Calculated properties

PBE+D3(BJ) predicts that rhombohedral WPBr (R3m, No. 160) has a volume per atom of 18.4 Å³ per atom.